DFT results

crystal; symmetry; method; spin contribution to the Ag magnetic moment [Bohr magnetons]
Cs2AgF4; Cmce, No. 64; revPBE; 0.51